Simulation summary

The Ca-N pair (CaZr–NO) in monoclinic ZrO<sub>2</sub> (P2<sub>1</sub>/c) (lowest formation energy configuration for each q) was studied in HSE06 (remark: the supercell may bias an open shell's anisotropy; not checked against measurements), where its hydrostatic strain-induced shift in formation energy for charge state q = +2 at ΔV/V = -1.5%, with E<sub>F</sub> at the valence band maximum equals 244 meV, its hydrostatic strain-induced shift in formation energy for charge state q = +2 at ΔV/V = +1.5%, with E<sub>F</sub> at the valence band maximum equals -243 meV, its strain-induced shift in formation energy under -2% in-plane biaxial strain on (001), q = +2, E<sub>F</sub> = E<sub>VBM</sub> equals 84 meV, its strain-induced shift in formation energy under +2% in-plane biaxial strain on (001), q = +2, E<sub>F</sub> = E<sub>VBM</sub> equals -305 meV, its change in defect formation energy at -1% strain under uniaxial stress along [100], charge state +2, Fermi level at the VBM equals 108 meV and its change in defect formation energy at +1% strain under uniaxial stress along [100], charge state +2, Fermi level at the VBM equals -110 meV.

self-trapped holes (a peroxide at charge +2) in amorphous InGaZnO4 (cooled at 270 K/ps) (residing within a few Å of oxygen at the upper edge of the valence band, initially bound to zinc at 1.94, 1.99 and 2.00 Å and to indium at 2.22 Å) was studied in DD-PBE0 (remark: a learned potential made the glass; not checked against measurements, and a related check on crystals missed; a single hole may be bound too weakly; one site in one model; includes a lasting rearrangement of the glass), where its correlation energy U equals -0.57 eV.

gaseous WO2(NEt2)2⁻ (doublet, anion of: bis(diethylamido)dioxotungsten) was studied in ωB97X-D3(BJ), where its tungsten–oxygen distance (centre to ligand) equals 1.754 Å, its shortest center-to-ligand W-N distance equals 2.021 Å, its maximum centre-to-ligand W–N distance equals 2.041 Å, its bond angle ∠(N–W–N) equals 89 °, its smallest nitrogen–tungsten–oxygen angle equals 109 ° and its largest N–W–O bond angle equals 115 °.

An In atom (bonded to 5 O at 2.06 to 2.25 Å) in amorphous indium-gallium oxide (3:1 In:Ga) (sample 6, generated by quenching, no defect introduced) was studied in r2SCAN (remark: such values missed their lab check, which had only other elements; a learned potential made the glass), where its ¹¹⁵In nuclear quadrupole coupling constant (C_Q) equals 228 MHz and its quadrupolar asymmetry parameter η<sub>Q</sub> equals 0.55.

Within PBEsol on HSE06 geometries, an Os substitutional on Hf (OsHf) in monoclinic HfO<sub>2</sub> (charge -3, spin 1/2, about C1 symmetry, nucleus: O with 2 Hf at 2.02 to 2.13 Å and 1 Os at 2.09 Å, 2.09 Å from the atom with the most spin) (remark: this charge is never the stable one) is found to have an isotropic ¹⁷O hyperfine constant A<sub>iso</sub> of 1.87 MHz, an anisotropic ¹⁷O hyperfine coupling constant b (A∥ = a + 2b) of -1.62 MHz, a ¹⁷O quadrupolar coupling constant C<sub>Q</sub> of -2.64 MHz and a net unpaired spin inside the atomic Voronoi polyhedron of 0.015 electrons.

The reaction O-H* + TiCl4 → O-TiCl3* + HCl (first ligand exchange) on GaAs(110) with OH on every surface Ga and H on every surface As, one per atom (1.35 nm² slab cell) was studied in transition-state theory on rev-vdW-DF2//r2SCAN+rVV10 (remark: r2SCAN+rVV10 missed its lab check on barriers; a lower path may exist), where its base-10 logarithm of the per-site rate (s⁻¹, per free site) of barrier crossing from the gas at 1 Torr and 400 °C equals 4.4, its log₁₀ of the first-order rate constant for reaction from the adsorbed state, in s⁻¹, at 100 °C equals 7.5, its log₁₀ of the first-order rate constant for reaction from the adsorbed state, in s⁻¹, at 200 °C equals 8.7, its log₁₀ of the first-order rate constant for reaction from the adsorbed state, in s⁻¹, at 300 °C equals 9.5 and its log₁₀ of the first-order rate constant for reaction from the adsorbed state, in s⁻¹, at 400 °C equals 10.0.

a shorted capacitor of polar (Pca21) HfO2 (001) between W(110) electrodes (8 cation planes thick, bcc W strained to fit the film, abrupt single-domain model, polarization counted from cubic fluorite, with 1/2 O added and 1/2 H added for each outermost cation at its top interface) was studied in RPBE on r2SCAN+rVV10 geometries (remark: not checked against measurements; such voltages were far off in lab checks, mostly with the wrong sign), where its built-in voltage (Φ<sub>Bn</sub>,top − Φ<sub>Bn</sub>,bottom)/q at D = 0 equals -0.02 V.

the reaction Co(Me-amd)2* → Co(Me-amd)* + Me-amd* on Co/Si-terminated CoSi2(110) (Me-amd: N,N'-dimethylacetamidinate) was studied in harmonic transition-state theory on rev-vdW-DF2 (remark: this method missed its lab check on barriers; DFT didn't follow the whole path), where its base-10 logarithm of the forward reaction rate constant in s⁻¹ at 200 °C equals 7.1, its base-10 logarithm of the forward reaction rate constant in s⁻¹ at 300 °C equals 8.1, its base-10 logarithm of the forward reaction rate constant in s⁻¹ at 400 °C equals 8.7, its log10 of the backward rate constant in site⁻¹ s⁻¹ at 300 °C and unit coverages equals -15.1 and its log10 of the fraction of gas-phase collisions with the surface that lead to reaction at 300 °C equals 0.0.

An O atom (bonded to 1 In and 3 Zn; 3.54 Å from the defect) at an O vacancy (charge +2; the missing O was bonded to 4 Zn; nearest metals Zn at 2.0 Å, Zn at 2.1 Å, Zn at 2.3 Å, Zn at 2.5 Å and Zn at 3.5 Å) in amorphous indium-zinc oxide (1:2 In:Zn) was studied in r2SCAN (remark: such values missed their lab check; a learned potential made the glass; includes a lasting rearrangement of the glass), where its C_Q(¹⁷O) equals -1.65 MHz and its quadrupolar asymmetry parameter η<sub>Q</sub> equals 0.74.

An In atom (bonded to 5 O; 3.97 Å from the defect) at an O vacancy with one H 3.0 Å away (charge -1; as H on metal; the missing O was bonded to 1 In and 2 Zn; the metals nearest to the vacant site are In at 1.5 Å, Zn at 1.7 Å, Zn at 2.6 Å, Ga at 3.1 Å and Zn at 3.1 Å) in amorphous InGaZnO_x (In/Ga/Zn molar ratio 1/1/4) was studied in LAK on r2SCAN geometries (remark: such values missed their lab check, which had only other elements; a learned potential made the glass; metals trap two of the electrons, and in HSE06 such forms are almost never as stable as charge +1), where its ¹¹⁵In nuclear quadrupole coupling constant (C_Q) equals -243 MHz.

Within r2SCAN, defect complex of Sn_Ga and H near the interface of amorphous HfO<sub>2</sub> on amorphous InGaZnO<sub>4</sub> (2.4 angstroms inside the InGaZnO<sub>4</sub> (amorphous) from interface 2) (remark: one site in one model; not checked against measurements) is found to have a passivation energy with respect to molecular H<sub>2</sub> for E<sub>F</sub> at midgap of amorphous InGaZnO<sub>4</sub> (exothermic < 0) of -1.44 eV.

Within RPBE, an ordered substitutional alloy with Zn occupying 1/16 of the Ge sites in Ge (Fd-3m) (electrically neutral F-43m cell of Ge<sub>15</sub>Zn, shear loading along [11-2] on (111), fully relaxed apart from the imposed shear) is found to have a τ<sub>true</sub>(γ = 21%) of 4.11 GPa, a τ<sub>true</sub>(γ = 24.5%) of 4.37 GPa, a τ<sub>true</sub>(γ = 28%) of 4.47 GPa, a τ<sub>true</sub>(γ = 31.5%) of 4.39 GPa and a τ<sub>true</sub>(γ = 35%) of 4.34 GPa.

the gas-phase reaction Ru(acac)2(CO) + SiH3NHSiH3 → RuH(N(SiH3)2)(acac)2(CO) (second reactant: a molecular model of an imide bridge; surface modeled: silicon nitride; acac: acetylacetonate) was studied in ωB97X-D3(BJ) (remark: a species has a lower, rearranged form; the path may end in a higher isomer of the product), where its entropy of reaction at 298 K and 1 bar equals -201.0 J/(mol K) and its vibrational zero-point term in Δ<sub>r</sub>H equals 1.1 kJ/mol.

Within r2SCAN, a Zn atom (bonded to 4 O; 3.63 Å from the defect) at interstitial H (charge -1; as H on metal; nearest metals Zn at 1.7 Å, Ga at 1.8 Å, Zn at 3.1 Å, Zn at 3.2 Å and Ga at 3.2 Å) in amorphous Ga-Zn oxide (Ga:Zn = 1:1) (remark: not checked against measurements; a learned potential made the glass; usually not the lowest form at this charge; without the cell's charged background, about 0.2 eV higher per unit of positive charge; with the core hole its sign may differ) is found to have a Zn 1s binding energy shift in the initial-state approximation, relative to the Zn mean in the pristine film of -0.18 eV and an initial-state Zn 1s core-level binding energy shift relative to the same atom in the defect-free structure of 0.03 eV.

Within all-electron r2SCAN ΔSCF on r2SCAN+rVV10 geometries, a Si atom (bonded to 3 H and Si; one of 2 alike) of gaseous trisilane (Si3H8) (free gas-phase molecule) is found to have a Si 2p3/2 chemical shift referenced to the silicon atom bonded to 4 H in the free SiH<sub>4</sub> molecule of -0.65 eV.

Within ωB97M-V//r2SCAN+rVV10, the etch step *GaCl + *N + HF(g) + HF(g) → *GaCl-F + *N-H + HF(g), where F is shared with Ga and Ga (HF splitting its H-F bond over GaCl and N, with a second HF as the proton's relay) on 3/4-ML Cl-covered GaN(0001) (ML = one Cl per top Ga) (at one NGa₄ unit with initial-state N–Ga distances of 1.93, 1.94, 1.95 and 1.98 Å, lateral cell area 1.05 nm²) (remark: not checked against measurements; other bonds change too; the polar slab has an unscreened field) is found to have a coadsorption energy of the two molecules before reaction (negative = bound) of -0.97 eV and a lowest reaction energy found among the sites, separated reactants to separated products of 0.40 eV.